Computed values

Within r2SCAN+rVV10, O adsorbed at 14.4 per nm² on H-terminated Ge(111) (one H on each top Ge) (simulation cell with a 1.25 nm² cross-section parallel to the surface) (remark: a rebuilt layer, which a real surface needn't reach; this method missed its lab check on level shifts) is found to have a vacuum potential energy step change from the unmodified surface, relative to the deep-slab potential of 0.93 eV. initially bare α-Al2O3(1-102), after adsorbing 12.3 HF per nm² (1.22 nm² cell) was studied in RPBE//r2SCAN+rVV10 (remark: a rebuilt layer, which a real surface needn't reach), where its vacuum potential energy step change from the unmodified surface, relative to the deep-slab potential equals 1.30 eV. the clean p(2×2)-reconstructed Si(100) surface with asymmetric (buckled) dimers after uptake of 13.5 N atoms/nm² (simulation cell with a 1.18 nm² cross-section parallel to the surface) was studied in RPBE//r2SCAN+rVV10 (remark: a rebuilt layer, which a real surface needn't reach; r2SCAN+rVV10 missed its lab check on level shifts), where its vacuum potential energy step change from the unmodified surface, relative to the deep-slab potential equals -0.31 eV. GaN(101̄0) with NH₂ singly capping each uppermost Ga and H singly capping each uppermost N, at an adsorbed HF loading of 8.1 per nm² (simulation cell with a 0.99 nm² cross-section parallel to the surface) was studied in rev-vdW-DF2//r2SCAN+rVV10, where its vacuum potential energy step change from the unmodified surface, relative to the deep-slab potential equals -0.83 eV. Within HSE06//r2SCAN+rVV10, Cl-substituted TiO₂-terminated tetragonal SrTiO₃(001), initially bare, with 0.8 O per nm² each swapped for 2 Cl (simulation cell with a 1.21 nm² cross-section parallel to the surface) is found to have a vacuum potential energy step change from the unmodified surface, relative to the deep-slab potential of 0.84 eV. a reconstructed, initially clean β-Si₃N₄(0001) surface with 4.0 adsorbed Cl atoms per nm² (simulation cell with a 1.50 nm² cross-section parallel to the surface) was studied in rev-vdW-DF2//r2SCAN+rVV10 (remark: a rebuilt layer, which a real surface needn't reach), where its vacuum potential energy step change from the unmodified surface, relative to the deep-slab potential equals 0.14 eV. Within RPBE//r2SCAN+rVV10, an InP(110) slab with 8.2 HCl per nm² adsorbed on its originally bare surface (simulation cell with a 1.47 nm² cross-section parallel to the surface) (remark: a rebuilt layer, which a real surface needn't reach; r2SCAN+rVV10 missed its lab check on level shifts) is found to have a vacuum potential energy step change from the unmodified surface, relative to the deep-slab potential of 0.23 eV. the clean GaAs(110) surface after uptake of 26.6 O atoms/nm² (simulation cell with a 1.35 nm² cross-section parallel to the surface) was studied in RPBE//r2SCAN+rVV10 (remark: a rebuilt layer, which a real surface needn't reach; r2SCAN+rVV10 missed its lab check on level shifts), where its vacuum potential energy step change from the unmodified surface, relative to the deep-slab potential equals -0.05 eV. initially bare MgO(100), after adsorbing 8.5 HBr per nm² (1.41 nm² cell) was studied in r2SCAN+rVV10 (remark: a rebuilt layer, which a real surface needn't reach), where its vacuum potential energy step change from the unmodified surface, relative to the deep-slab potential equals 2.12 eV. Within HSE06//r2SCAN+rVV10, diamond(111), with one H on each top C atom, after replacing 4.6 H per nm² by F (simulation cell with a 0.88 nm² cross-section parallel to the surface) (remark: r2SCAN+rVV10 missed its lab check on level shifts) is found to have a vacuum potential energy step change from the unmodified surface, relative to the deep-slab potential of 1.40 eV. Within RPBE//r2SCAN+rVV10, α-cristobalite SiO₂(101), reconstructed and bearing NH₂, with 1.2 HCl nm⁻² adsorbed (simulation cell with a 1.63 nm² cross-section parallel to the surface) (remark: the surface is metastable, as it has a lower form) is found to have a vacuum potential energy step change from the unmodified surface, relative to the deep-slab potential of 1.08 eV. the AlN(0001) surface precovered with 3/4 ML NH₂ and 1/4 ML NH₃ atop Al, with 2.0 HCl per nm² then adsorbed (simulation cell with a 1.00 nm² cross-section parallel to the surface) was studied in r2SCAN+rVV10 (remark: a rebuilt layer, which a real surface needn't reach; the polar slab has an unscreened field), where its vacuum potential energy step change from the unmodified surface, relative to the deep-slab potential equals 0.71 eV.